pristine monoclinic HfO2(-111), surface Hf atom (bonded to 6 O, and to N of the adsorbate; 1.3 Å below the adsorbate-free surface's top heavy atom; one of 2 alike) beside the adsorbed product of the step SiMe3(NMe2) → SiMe3* + NMe2*, surface coverage 0.76 nm⁻²; r2SCAN ΔSCF on r2SCAN+rVV10 geometries (remark: its lab check passed, but had no case like this; the product may have lower forms; less sure for a transition metal in a compound); E_B(Hf 4f7/2) − E_B(substrate Hf 4f7/2) -0.09 eV; Hf 4f7/2 BE shift from the substrate line (initial-state part only) -0.07 eV; Hf 4f7/2 final-state shift vs. the substrate line -0.02 eV